Simulation summary

Formula; Symmetry; Theory; Result
S8Tl4TmY3; No. 166; r²SCAN+rVV10; "electron DOS mass m_de 1.6 m₀; effective density of states in the conduction band at 300 K 5.1e+19 cm^-3; energy offset of the second conduction band from the first 0.00 eV; effective mass of a hole (m*_h) 0.36 m₀; density-of-states mass m_d* for holes 0.41 m₀; effective valence band density of states (300 K) 6.6e+18 cm^-3"
Al3Ga3Y2; No. 166; r²SCAN; "ε″ (interband, 0.5 eV) 100; ε″ (interband, 0.75 eV) 68; ε″ (interband, 1 eV) 53; ε″ (interband, 1.25 eV) 46; ε″ (interband, 1.5 eV) 41; ε″ (interband, 2 eV) 31"
Ca2NiSbO6; P21/m; r²SCAN+U; "Ni-site μ_spin magnitude (incl. SOC) 1.28 μB; total spin magnetic moment with spin-orbit coupling 1.00 μB per formula unit"
Y2Mg3Al2; Cmmm; r²SCAN; "bandwidth of hyperbolic dispersion 0.00 eV; average interband contribution to Im(ε) in the 800–2500 nm range 48"
Sc2Pd3Ag4; C2/m; r²SCAN; density of states at the Fermi level 0.49 per eV per atom
Be8Ru3Ti; No. 156; r²SCAN; V/N 10 Å^3/atom
As3PRu2; No. 6; r²SCAN; formation energy per atom -0.5 eV/atom
Cu2Y2Zn; No. 127; r²SCAN; "reflection dip wavelength λ_dip 440 nm; reflectance at the dip 40 %"